Simulation summary

* Rb2KMnF6 (I4/mmm, tetragonal): r2SCAN+U mass density 3.61 g/cm3, energy relative to competing phases 9 meV per atom
* Ca2ThI6 (P3m1, trigonal): r2SCAN+rVV10 mass density 5.12 g/cm3, energy relative to competing phases 34 meV per atom, cohesive energy Ec 3.79 eV/atom
* BaB4O7 (C2, monoclinic): r²SCAN mass density 4.54 g/cm3, energy relative to competing phases 6 meV per atom, cohesive energy Ec 6.69 eV/atom; vs experiment: BaB4O7 (monoclinic, P21/c): density 3.57 g/cm³ (single crystal)
* RbK2Au3Sb2 (R-3m): r2SCAN+rVV10 mass density 6.88 g/cm3, energy relative to competing phases -13 meV per atom, cohesive energy Ec 2.98 eV/atom